First-principles data

* TiW3P4 in Pm, #6: r2SCAN enthalpy of formation -0.6 eV/atom
* Ti2Rh2BiSb in Pm: r2SCAN E(VB) − E(VB−1) 0.00 eV
* Hf2TiZnN in P4/mmm, #123: r2SCAN CIE L* 75, colour parameter a* 2, CIELAB b* -3, C* 3
* Ba4SnSb in I41/amd, #141: r2SCAN elastic stiffness C11 46.5 GPa, elastic stiffness C12 11.8 GPa, elastic stiffness C13 11.6 GPa, elastic stiffness C33 46.8 GPa, elastic stiffness C44 7.5 GPa, elastic stiffness C66 7.3 GPa
* C10H10CoF6O5 in P-1: r2SCAN+rVV10 enthalpy of formation -0.8 eV/atom
* YPd4Ga8 in I4/mmm, #139: r2SCAN mean Y Bader volume 16.0 Å^3, mean Pd Bader volume 18.1 Å^3, mean Ga Bader volume 15.4 Å^3
* ZrAu3Al2 in P63/mmc, #194: r2SCAN enthalpy of formation -0.5 eV/atom
* ScNi2Zn in I4/mmm, #139: r2SCAN mean net atomic charge of Sc from Bader analysis 1.52 e, mean net atomic charge of Ni from Bader analysis -0.72 e, mean net atomic charge of Zn from Bader analysis -0.08 e
* LaFe4Si in Cmmm, #65: r2SCAN enthalpy of formation -0.1 eV/atom
* Ti(CO3)2 in P21/c, #14: r2SCAN electron occupation of the 3d subshell per titanium atom 2.0, occupied Ti 3d band center relative to the valence band maximum -4.15 eV, electron occupation of the 2p subshell per carbon atom 1.3, occupied C 2p band center relative to the valence band maximum -6.13 eV, electron occupation of the 2p subshell per oxygen atom 4.7, occupied O 2p band center relative to the valence band maximum -3.34 eV
* Sc2IrPd in P4/mmm: r2SCAN imaginary part of the interband dielectric function at 0.5 eV 65, imaginary part of the interband dielectric function at 0.75 eV 33, imaginary part of the interband dielectric function at 1 eV 25, imaginary part of the interband dielectric function at 1.25 eV 22, imaginary part of the interband dielectric function at 1.5 eV 14, imaginary part of the interband dielectric function at 2 eV 12
* Ba3MgTe2O9 in P-3m1, #164: r2SCAN (remark: metallic, and in good metals electrons carry most of the heat) K/μ 1.71, longitudinal sound velocity 5.83 km/s, shear-wave speed c_s 3.34 km/s, v_m 3.71 km/s, θ_D 455 K, κ_min 1.2 W m⁻¹ K⁻¹